Calculated properties

Compound & Functional & Remark & Result \\
\hline
1L-BiOCl/1L-WSeS & r²SCAN+rVV10 with HSE06 band edges & - & CBO (BiOCl − WSeS) -0.670 eV \\
Fm-3m NaCl(100) on Cmc21 Bi2SiO5(110), fit 3 & r²SCAN+rVV10 & - & work of separation 0.343 J m-2; shortest interatomic distance across the interface 2.22 angstrom; interfacial dipole 0.630 eV \\
P63mc AlN(11-20) on Cmc21 Zn2PN3(100) & r²SCAN+rVV10 & - & work of separation 4.15 J m-2; shortest interatomic distance across the interface 1.94 angstrom; interfacial dipole 0.642 eV \\
Ge/AlP₁₋ₓSbₓ (x = 0.25) on GaAs(110) & HSE06 + spin-orbit coupling & - & VBO (Ge − AlP₀.₇₅Sb₀.₂₅) 1.04 eV; computed bandgap of Ge 0.711 eV; computed bandgap of AlP₀.₇₅Sb₀.₂₅ 1.54 eV \\
Pd₃Te₂(010)/RuSi(110) & r²SCAN+rVV10 & this method failed a lab check: work of separation & work of separation 2.46 J m-2 \\
Fe₃Si(110)/Sc₂Se₃(001) & r²SCAN+rVV10 & this method failed a lab check: work of separation & work of separation 1.70 J m-2 \\
Na₂Se(110)/Ge(110) stack, fit 2 & r²SCAN+rVV10 with HSE06 band edges & - & VBO (Na₂Se − Ge) -2.38 eV; CBO (Na₂Se − Ge) -0.100 eV \\
Li₃NbO₄(100)/SrTiO₃(100) stack & r²SCAN+rVV10 with HSE06 band edges & - & VBO (Li₃NbO₄ − SrTiO₃) -0.756 eV; CBO (Li₃NbO₄ − SrTiO₃) 1.39 eV \\